Simulation summary

tungsten solute at the Σ7 CSL symmetric tilt boundary (321)[-111] in fcc rhodium, one solute atom per 0.81 nm² by RPBE (remark: the same calculation in r2SCAN missed its lab check) => segregation energy from a substitutional site in bulk Rh (negative if bound) (most stable site) -0.02 eV
Ti-doped tetragonal HfO2 (P42/nmc) with 12.5% of the cation sites substituted, clamped to the polar phase's (001) plane at +2% biaxial strain, in its own lowest orientation, one quasi-random Hf28Ti4O64 cell by HSE06 on r2SCAN+rVV10 geometries (remark: not checked against measurements; the tetragonal cell is distorted, and is tetragonal only on average) => highest filled level relative to the polar Pca21 film's (aligned at the anions) -0.07 eV, lowest empty level relative to the polar Pca21 film's (aligned at the anions) 0.31 eV
H–I bond cleavage (HI* → H* + I*) on the F-covered (14.5 atoms/nm²) Si termination of tetragonal WSi2(112), 1.24 nm² cell by harmonic transition-state theory on RPBE//rev-vdW-DF2 (remark: the layer has a lower arrangement that the search missed; the surface itself rearranges; counts from the reactant's rearranged layer; the top may be too high, as its layer is in a higher form than the reactant's; may include a further rebuilding of the surface) => log10 of the reaction probability per collision from the gas (300 °C, if the layer doesn't block it) -14.7
free-standing (10-10) film of 8 cation layers cut from hexagonal (P-3m1) La2O3, indexed on a 3.9 × 3.9 × 6.1 Å cell, bare by r2SCAN+rVV10 (remark: the same calculation in HSE06 missed its lab check; the k-mesh can miss a band edge) => ionisation energy (from the bulk band edge, face with the higher vacuum level) 5.67 eV, ionisation energy (from the bulk band edge, face with the lower vacuum level) 5.64 eV
otherwise H-terminated Si(001)-(2×1), reaction GeCl3* + H* → GeCl2* + HCl(g) (elimination from an adsorbed fragment; the group's Cl leaves with the other site's H) at neighbouring atoms of two dimers in one row (Ge-GeCl3 and Ge-H), 2.36 nm² cell by r2SCAN+rVV10 (remark: its k-points omit Γ, so the gap may be too wide) => highest occupied level of the slab (before the step, relative to vacuum) -5.71 eV, lowest unoccupied level of the slab (before the step, relative to vacuum) -3.72 eV
Sc at the Σ3 (112)[1-10] symmetric tilt grain boundary (coherent twin) in bcc Mo, substituting for Mo, 1.37 solute atoms per nm² by r2SCAN + Landauer transport (remark: this method missed its lab check on pure metals' clean boundaries; the solute hardly binds there; the solute's site lies off the boundary plane; may not be converged) => specific resistance added to the clean boundary's 0.102 fΩ m², specific resistance 0.763 fΩ m², mean electron reflection probability 47.8 %, Landauer conductance per area 0.6267 ×10¹⁵ S/m²
4H-SiC [P63mc], vanadium (V, which isn't a vacancy) on Si's site next to interstitial F, 4H polytype, charge -1, spin 1/2, on the hexagonal site of Si, about Cs symmetry, nucleus: C with 3 Si at 1.85 to 1.87 Å and 1 V at 1.99 Å, 1.99 Å from the atom with the most spin by r2SCAN on HSE06 geometries => net spin on the atom (in its Voronoi cell) 0.001 electrons
OH⁻-mediated In–P bond scission in the InP model cluster In(OH)2(H2O)-PH2 in water, no further explicit waters, etchant at 1 mol/L, hydrolysis by DLPNO-CCSD(T)/CBS//B3LYP-D4 plus ωB97M-V/SMD solvation (remark: this method missed its lab check; the change with temperature is unreliable; the metal has fewer neighbors than in many solids, so may react far more easily than its film; the metal may hold too few waters; with so few waters the barrier may be far off; ωB97M-V's barriers on metals are below measured ones) => log10 of the Eyring rate per bond in s⁻¹ (80 °C, 1 mol/L of etchant) -2.8
HCOOH* dissociation to HCOO* + H* on CO/Ir(111) with 7.8 CO species/nm², 1.03 nm² cell by optB88-vdW//rev-vdW-DF2 (remark: the same calculation in rev-vdW-DF2 missed its lab check on clean surfaces' barriers; the layer rearranges into a higher form than its reference, and a lower one may exist; any barrier to entering the layer is left out) => energy of the transition state relative to the gas-phase reactant -0.10 eV
SiHI2 adsorbed on Si-terminated C54-TiSi2(111) precovered with 3.9 (Cp) per nm², 1.82 nm² cell by r2SCAN+rVV10//rev-vdW-DF2 (remark: the same calculation in rev-vdW-DF2 missed its lab check on clean surfaces; the layer rearranges into a higher form than its reference, and a lower one may exist; an adsorbed state may be short-lived; the layer has a lower arrangement that the search missed) => formation energy (against HI(g), SiH4(g) and H2(g)) -1.24 eV
bare RuAl(110), ordered monolayer of the amine C8H19N (R-NH2 → RNH2*, R = octyl), 5.32 molecules per nm², 2 per cell by BEEF-vdW on rev-vdW-DF2 geometries (remark: this kind of calculation missed its lab check; r2SCAN+rVV10's magnetism here may be an artefact; such changes were mostly too negative; its size may be too small, as electrons may leak into the layer) => change in work function on coating -3.06 eV
hexagonal HfB2 (hafnium diboride) [No. 191], aluminum diffusing interstitially by optB86b-vdW on r2SCAN geometries (remark: not checked against measurements) => migration barrier (in all three dimensions) 4.12 eV, energy of the true interstitial above the lowest form, where it takes a host atom's site 3.82 eV, migration barrier as a true interstitial, never resting on a host atom's site 0.30 eV
α-cristobalite SiO2(101) surface with 4.9 single silanol groups per nm², band of the bend of OH bonded to Si (the lower in wavenumber of 2 such; one mode per cell) at the reacting site before the step O-Ru(C5H5)* + H2O → O-Ru(OH)* + CpH (earlier: RuCp2 binds at O-H and loses Cp as CpH), 1.6 nm² cell by r2SCAN+rVV10 => share of the named motion in the band 48 %
three-coordinated Si defect (2 × Si, 1 × O neighbors) near the interface of Si(001) with Al2O3, 0.6 Å into the Si from interface 2, the lower (001) face of Si against Al2O3, total charge 0, reaction: Si• + HCl → Si-Cl + H by r2SCAN+rVV10 (remark: one path at one site in one model; the released atom ends up bonded, not free; an end point may not be fully relaxed; more than one step, with one saddle converged; the path dips below its end; not checked against measurements) => reverse barrier 1.35 eV
ZrCl4 adsorbed on bare amorphous HfO2, coverage 0.84 per nm², intact by r2SCAN+rVV10 (remark: partly dissociated, with a bond stretched by over 18%; one small patch, and a learned potential made the glass; at best metastable, as a reacted form is lower in r2SCAN+rVV10) => net Bader charge on the adsorbate -0.11 e, vacuum level shift on adsorption 1.03 eV
one S atom on free-standing graphene with a six-atom hole (one ring) by rev-vdW-DF2 on r2SCAN+rVV10 geometries (remark: barely checked against measurements) => binding energy (at its deepest site, against the free atom, positive if bound) 7.71 eV, energy relative to an adatom on the pristine sheet (at its deepest site) -6.87 eV
Ni(PF3)4* → Ni(PF3)3* + PF3* on Ni/Si-terminated NiSi(111) with 2.6 Si/nm² preadsorbed, 1.54 nm² cell by harmonic transition-state theory on optB88-vdW//rev-vdW-DF2 (remark: the same calculation in rev-vdW-DF2 missed its lab check on clean surfaces' barriers; may be too fast, as any rise to the separated fragments isn't counted) => log10 of the forward rate constant in s⁻¹ (200 °C) 3.6, log10 of the forward rate constant in s⁻¹ (300 °C) 5.2, log10 of the forward rate constant in s⁻¹ (400 °C) 6.4, log10 of the reaction probability per collision from the gas (300 °C) -5.6
an adlayer of vtms on Al/Cu-terminated η2-CuAl(001) (axes b < c < a), 1.23 nm² cell, vtms: vinyltrimethylsilane, SiC5H12 by r2SCAN+rVV10//rev-vdW-DF2 (remark: not checked against measurements) => mean adsorption energy per adsorbate (negative if bound) (0.8 per nm²) -1.67 eV, mean adsorption energy per adsorbate (negative if bound) (1.6 per nm²) -1.67 eV, mean adsorption energy per adsorbate (negative if bound) (2.4 per nm²) -1.56 eV, mean adsorption energy per adsorbate (negative if bound) (3.2 per nm²) -1.19 eV
adsorbed Co monomer on Al(111) stretched biaxially by 3% by transition-state theory on PBEsol (remark: not checked against measurements; the adatom is metastable, as it's lower once it enters or rearranges the surface; it's partly embedded in the top layer; the prefactor is assumed, and may be tenfold off; only a scale, as the barrier is under 3 kT) => rate per path of exchange with a surface atom (25 °C) 6.2e+12 s⁻¹, rate per path of exchange with a surface atom (100 °C) 7.8e+12 s⁻¹, rate per path of exchange with a surface atom (250 °C) 1.1e+13 s⁻¹, rate per path of exchange with a surface atom (400 °C) 1.4e+13 s⁻¹
HfSiO4 [I41/amd], Bi on Si's site by HSE06 hybrid DFT (remark: spin-orbit coupling matters here, and is left out; a charge may not be stable; the carriers may be the host's own; the host's gap may be too narrow; this method missed its lab check) => transition level above valence band (-3/-4) 6.64 eV, transition level below conduction band (-3/-4) 0.60 eV
tetragonal (P42/nmc) ZrO2 with Y on 6.25% of the cation sites and H on 3.12% of the anion sites, stress-free, one quasi-random Zr30Y2O62H2 cell by r2SCAN meta-GGA (remark: the same calculation in r2SCAN+rVV10 missed its lab check) => energy relative to the polar Pca21 phase 23.0 meV per formula unit
rock salt ZnS with Cd on 50% of the cation sites, stress-free, one quasi-random Zn24Cd24S48 cell by DFT-LDA (remark: the same calculation in HSE06 missed its lab check) => theoretical band gap (counting any defect levels) 1.0 eV
intermediate of the gas-phase ligand exchange Nb(N(CH3)2)5 + AlH(CH3)2 → NbH(N(CH3)2)4 + Al(N(CH3)2)(CH3)2, singlet, with both the old and the new bonds by PW6B95-D3(BJ)//ωB97X-D3(BJ) (remark: not checked against measurements) => enthalpy at 298 K relative to the separated reactants -149.3 kJ/mol
rhombohedral lanthanum aluminate, lanthanum vacancy defect (Vac_La), net spin 5 μB at charge +2 and 4 μB at charge +1 by DD-r2SCAN + one-dimensional multiphonon theory with HSE06 coupling (remark: a real capture probably passes through an excited state; the carrier changes its orbital on the way; from an extrapolated curve; such values missed their lab check badly, and real capture can be far faster) => direct multiphonon capture cross-section at 300 K (hole capture at charge +1) 3.3e-17 cm²